Simulation summary

CoNiCuAl2 (P3m1), at 9 GPa | DFT-LDA | electronic density of states near the Fermi level (within about 0.2 eV) 0.530 states/eV per atom
CrRaS2 (P4/nmm) | GGA-PBEsol | electronic density of states near the Fermi level (within about 0.2 eV) 0.141 states/eV per atom | spin polarization P close to the Fermi level 72.22 % | Hill-averaged shear modulus G_H 29.78 GPa | VRH-averaged elastic modulus E 76.06 GPa | single-crystal elastic constant C11 113.1 GPa | single-crystal elastic constant C12 54.24 GPa
Sc3CoCu2 (P4/mmm), on the lattice of Sc3CoAu2 | TPSS | electronic density of states near the Fermi level (within about 0.2 eV) 0.881 states/eV per atom | maximum site-projected spin moment 0.000 μ_B
GaIr2Sc (Fm-3m) | optB86b-vdW | electronic density of states near the Fermi level (within about 0.2 eV) 0.110 states/eV per atom | Hill-averaged shear modulus G_H 96.98 GPa | VRH-averaged elastic modulus E 251.5 GPa | single-crystal elastic constant C11 312.1 GPa | single-crystal elastic constant C12 152.9 GPa | single-crystal elastic constant C44 110.7 GPa
Cu2Mo5Ru (P-6m2), constrained to the RuCo5Cu2 lattice | GGA-PBEsol | electronic density of states near the Fermi level (within about 0.2 eV) 0.974 states/eV per atom
PtO (platinous oxide) (Fm-3m) | r²SCAN | electronic density of states near the Fermi level (within about 0.2 eV) 0.559 states/eV per atom | average band velocity magnitude at E_F 7.978 10⁵ m/s | energy relative to the P42/m phase 785.8 meV atom⁻¹
FeRuCaP2 (I-4m2), constrained to the SrRuFeP2 lattice | MS-B86bl | electronic density of states near the Fermi level (within about 0.2 eV) 0.489 states/eV per atom
ZrMoCSi (R3m), external pressure of 3 GPa | vdW-DF | electronic density of states near the Fermi level (within about 0.2 eV) 0.358 states/eV per atom | average band velocity magnitude at E_F 2.833 10⁵ m/s